Simulation summary

crystal	case	theory	remark	log10 of the equilibrium fractional coverage by the intact molecule at 250 °C, ignoring reactions
amorphous SiO₂ with 4.1 OH/nm²	pentakis(dimethylamido)tantalum adsorbed on a full inhibitor layer of bis(dimethylamino)dimethylsilane (bound by SiMe2(NMe2)2 + H* → SiC4H12N* + C2H7N; 2.1 per nm²), 1.45 nm² supercell, gas pressure 10 Pa	transition-state theory on HSE06-D3(BJ)//r2SCAN+rVV10	not checked against measurements; one patch of a glass that a learned potential made; the slab has a lower form; with estimated vibrations	-8.2
amorphous Si₃N₄ with surface densities of 4.3 NH₂ and 4.3 NH per nm²	RuO4 adsorbed on a full inhibitor layer of 1,2,4-triazole (bound by triazole + NH2* → C2H2N3* + NH3; 3.4 per nm²), less one molecule per cell,, 1.16 nm² supercell, gas pressure 10 Pa	transition-state theory on HSE06-D3(BJ)//r2SCAN+rVV10	not checked against measurements; one patch of a glass that a learned potential made; the slab has a lower form; with estimated vibrations	-6.2